Simulation summary

| formula | space group | theory | softest optical mode frequency at q = 0 (negative if unstable) [cm-1] |
|---|---|---|---|
| Pt-Ni compound Pt₄Ni₅ | C2/m, monoclinic | EAM (force field) | 63.15 |
| Au3Ag2In2 | C2/m | MACE-MPA-0 (machine-learned potential) | 35.40 |